{"formula": "amorphous Al2O3 with 7.2 OH/nm²", "case": "bis(ethylcyclopentadienyl)ruthenium adsorbed on a full inhibitor layer of (dimethylamino)trimethylsilane (bound by SiMe3(NMe2) + H* → SiC3H9* + C2H7N; 2.7 per nm²), less one molecule per cell,, 1.11 nm² periodic slab model", "xc": "r2SCAN+rVV10", "remark": "one patch of a glass that a learned potential made; the slab has a lower form", "shortest distance from the molecule's H to the surface's Al [Å]": 2.68, "height of the precursor's Ru above the undisturbed layer's top heavy atom [Å]": 0.0, "net Bader charge of the adsorbed molecule [e]": 0.01}